Computed values

formula, space group, system, theory, EA [eV]
calcium zinc oxysulfide (CaZnOS), #186, "(112̄0) facet, thickness t = 9.3 Å", HSE06, 1.94
(010)-oriented RbKSe₅ surface, #8, thickness t = 8.4 Å, PBEsol, 3.40
(112̄0)-oriented InAl₃PAs₃ surface, #156, thickness t = 4.0 Å, PBEsol, 3.77
(010)-oriented TlHgCl₃ surface, #62, thickness t = 8.6 Å, HISS, 3.21
(010)-oriented BiAs₃Se₆ surface, #11, thickness t = 3.8 Å, PBEsol, 3.99
(101̄0)-oriented CdSn₃Se₄ surface, #166, thickness t = 4.8 Å, LDA, 4.28
GeBi₂Se₄, #166, "2D sheet, 1L", r2SCAN+rVV10, 4.82
(112̄0)-oriented CuPt-ordered Ga₂PAs surface, -, thickness t = 5.9 Å, HSEsol, 4.76
silver gallium ditelluride (AgGaTe₂), #14, "(010) facet, thickness t = 12.2 Å", HISS, 3.74
(100)-oriented CaMgGe surface, #62, thickness t = 18.5 Å, optB86b-vdW, 2.33
(100)-oriented MgCd₂Hg₂S₅ surface, #119, thickness t = 4.1 Å, HSE06, 3.69
neptunium(III) iodide (NpI₃), #63, "2D sheet, 1L", rVV10+SOC, 4.46